First-principles data

## ordered Cd0.8Zn0.2S(010) slab in Imm2, film thickness 10.2 Å
HSEsol results
calculated band gap: 2.6 eV

## LaSc5Rh4 in P4/mmm
PBEsol results
calculated band gap: 0.0 eV

## KTlO2(11-20) slab in R-3m, film thickness 3.4 Å
HISS results
calculated band gap: 3.6 eV

## LiBaBi in P63/mmc, (11-20) surface, 5.0 Å film
HSE06 results
calculated band gap: 0.9 eV

## copper(II) molybdate-III(001) slab in P-1, film thickness 11.6 Å
HSE06 results
remark: not the ground state
calculated band gap: 2.8 eV

## ScPtNiGa(10-10) slab in P63mc, film thickness 14.4 Å
HSEsol results
calculated band gap: 0.0 eV

## Mo3SeS3Te2 in Cm
HSE06 results
calculated band gap: 1.1 eV

## Rb2OsF6(110) slab in Fm-3m, film thickness 12.2 Å
PBEsol results
calculated band gap: 0.0 eV

## Pd2AuZn, (110) surface slab, about 9 Å thick, with magnesium in place of the outermost gold
HSE06 results
calculated band gap: 0.0 eV

## strontium selenate (SrSeO4) in I41/a, (001) face, film thickness 9.1 Å
r2SCAN results
calculated band gap: 4.4 eV

## SnGe4C(100) slab in I-4m2, H-terminated 5.7 Å slab
r2SCAN+SOC results
remark: doubtful: the gap is so narrow that the bands may be crossed or inverted
calculated band gap: 0.1 eV

## V3C(110) slab in Cmcm, film thickness 8.4 Å
LDA results
calculated band gap: 0.0 eV